Simulation summary

Formula & Symmetry & System & Functional & Remark & Change in unrelaxed cleavage energy per Fe atom with respect to the pristine crystal [eV] & Ideal cleavage strength (rigid separation) [GPa] & Change in peak cohesive stress (σ_max − σ_max,pure)/σ_max,pure [%] \\
\hline
hexagonal aluminium nitride (AlN) & P6_3mc, no. 186 & cleavage along a (10-10) plane doped with Fe at Al sites, B4 structure, planar density of iron atoms 1.62/nm², equivalent to 1 in 4 primitive cells of the plane, zero net cell charge, atomic layers 1.79 Å apart at the cleavage plane, each half ending in Al and N & r²SCAN & not checked against measurements & -0.89 & 43.1 & -3.2 \\